First-principles data

Zr-doped Σ7(111) twist grain boundary in fcc Cu, 1 solute atom per 1.16 nm² by r2SCAN (remark: not checked against measurements) => free surface segregation energy E_seg (bulk Cu substitutional reference, most stable site on either fracture surface, exothermic negative) -0.38 eV